Computed values

1. hexagonal WC (space group P6̄m2, no. 187): DFT-r2SCAN (remark: without LO-TO splitting) highest optical phonon frequency at Γ 620 cm-1
2. Ce₄N₂Se₃ (space group C2/c, no. 15), at T = 600 K: DFT-r2SCAN cubic anharmonicity of the forces at classical thermal amplitudes as a percentage of the harmonic term 22, four-phonon share of heat-carrying phonon scattering in per cent 14, Wigner coherence term as a percentage of total κL 17
3. wurtz-stannite AgCd₂GaSe₄: r2SCAN and r2SCAN+rVV10 static dielectric constant κ 9.8
4. scheelite-type LiScF₄, at T = 600 K: DFT-r2SCAN κL,a 3.0 W/m·K, LTC along the b-axis 3.0 W/m·K, κL along c 3.2 W/m·K
5. PbTiO₄ (space group I4₁md, no. 109): DFT-r2SCAN ordinary refractive index 2.489, refractive index for light polarized along the c axis 2.737
6. Ca₂ZnSb₂ (space group Cmc2₁, no. 36), free carriers (electrons): HSE06 + spin-orbit coupling thermopower S with 1e+18 carriers/cm³ at 600 K -445 μV K⁻¹, thermopower S with 1e+19 carriers/cm³ at 600 K -275 μV K⁻¹, thermopower S with 1e+20 carriers/cm³ at 600 K -108 μV K⁻¹
7. PrOBr (space group P4/nmm, no. 129): r2SCAN+rVV10 rms displacement of Pr along c at 298 K 0.092 Å, rms vibrational amplitude of praseodymium in a direction perpendicular to c at 298 K 0.070 Å, rms displacement of O along c at 298 K 0.101 Å, rms vibrational amplitude of oxygen in a direction perpendicular to c at 298 K 0.075 Å, rms displacement of Br along c at 298 K 0.103 Å, rms vibrational amplitude of bromine in a direction perpendicular to c at 298 K 0.104 Å
8. La₂Rh₄GaGe₃ (space group P4̄m2, no. 115): DFT-r2SCAN superconducting pairing gap 0.69 meV, relative spread of the superconducting gap 43 %, λL 72 nm, ξ 65 nm, electronic specific heat coefficient γ including electron-phonon enhancement 27 mJ/(K² mol of formula units), N(EF) for both spins 0.63 per eV per atom
9. Ga₂GeS (space group I4̄2d, no. 122), at T = 300 K: DFT-r2SCAN κL,a 9.3 W/m·K, LTC along the b-axis 9.3 W/m·K, κL along c 9.3 W/m·K
10. Tb₃ONSe₂ (space group C2/m, no. 12): DFT-r2SCAN dimensionless Fröhlich coupling strength for electrons 2.29, stabilisation energy of the electron polaron 89 meV, polaron mass for electrons 1.9 mₑ, effective LO phonon energy ħω_LO 38 meV
11. AgBSe₂ (space group I4̄2d, no. 122): DFT-r2SCAN (remark: signs depend on the cell's orientation) electro-optic tensor element r41 -2.73 pm/V, electro-optic tensor element r63 -1.56 pm/V
12. Sr3Fe2O5Cl2 (space group I4/mmm): r2SCAN+U dω_max/dP 6.3 cm-1/GPa, γi of the highest-frequency mode 0.54, bulk modulus 65 GPa